Simulation summary

With r²SCAN+SOC, we obtain for Co2Ir (C2/m, no. 12) a magnetocrystalline anisotropy constant of 0.053 MJ/m³ and a magnetocrystalline anisotropy energy of 0.0061 meV per magnetic atom.

With r2SCAN, we obtain for a VN/AlN(0001) stack an areal energy density of the interface of 2.13 J/m².

Calculations on LiTl3Np2Se6 (C2/m, no. 12) with r²SCAN+rVV10 yield a net magnetization of 0.00 μB/atom.

With r²SCAN with HSE06 band edges, we obtain for substitutional Sb on the Ge site in TiGeO4 (P21/c, no. 14) (in the growth limit that most favours this defect) (remark: further charges may be stable) a defect formation enthalpy with the Fermi energy at midgap of -0.72 eV.

Calculations on Co2FeO4 (iron cobaltite) (P4122, no. 91) with r²SCAN+U yield a main component Vzz of the EFG tensor at Fe of -2.75 ×10²¹ V/m² and a η of the EFG at Fe of 0.35.

Calculations on K2HgSi4O10 (P-1, no. 2) with r2SCAN yield a main component Vzz of the EFG tensor at Hg of -34.7 ×10²¹ V/m², a η of the EFG at Hg of 0.30, a Hg quadrupolar coupling constant CQ (absolute value) of 325 MHz and a max. NQR freq. (Hg) of 165 MHz.

With r²SCAN+U, we obtain for Sr2FeGaO5 (Cmc21, no. 36) an average on-site plus induced spin moment μs per Fe of 5 μB.

With r²SCAN+U+rVV10, we obtain for Tl2CrSnBr6 (P-1, no. 2) a hole effective mass along a direction 25° from [11−1] of 0.87 m₀, a mh* (4° from b) of 1.7 m₀ and a hole effective mass along a direction 17° from [1−11] of 21 m₀.